First-principles data

1. LaB3O6 [P21]: r2SCAN meta-GGA mass density 5.00 g/cc, energy above the convex hull of competing phases 5 meV atom⁻¹, energy of cohesion 6.93 eV/atom [observed: LaB3O6 (C2/c): density 4.2 g/cm³ (single crystal, X-ray density, X-ray diffraction)]
2. Cr2F5 [C2/c]: r2SCAN+U mass density 3.70 g/cc
3. MnPd2F6 [Pbca]: r2SCAN+U mass density 5.69 g/cc, energy above the convex hull of competing phases 11 meV atom⁻¹
4. ScReGa [P4/nmm]: DFT (PBE) mass density 9.47 g/cc, energy of cohesion 5.13 eV/atom, density of states at the Fermi energy 0.93 per eV per atom